First-principles data

r2SCAN run on Li₂Mg₂BiAs (space group P4̄m2, no. 115), In_{Mg} defect, substituted fraction x = 1/8 finished: ΔE_sub = 1.55 eV
LDA run on Ag₂Cu₃Al₂ (space group P3m1, no. 156), In_{Al} defect (site 3 of 4), x_In = 25% finished: density of electronic states g(E) within roughly 0.4 eV on either side of the Fermi level = 0.252 states/eV per atom